Computed values

We ran HSE06 on r2SCAN geometries on an O atom (bonded to 2 In and 1 Zn; to 2 In and 2 Zn without the defect; 3.02 Å from the defect) at an O vacancy holding two H (charge 0; as two H on metals; the missing O was bonded to 2 Ga and 2 Zn; nearest metals Ga at 1.8 Å, Zn at 2.1 Å, Ga at 2.7 Å, Zn at 2.7 Å and Zn at 3.6 Å) in amorphous InGaZnO4 of low density (5.24 g/cm³) (remark: such values missed their lab check; a learned potential made the glass; includes a lasting rearrangement of the glass) and found that its C_Q(¹⁷O) is 6.41 MHz.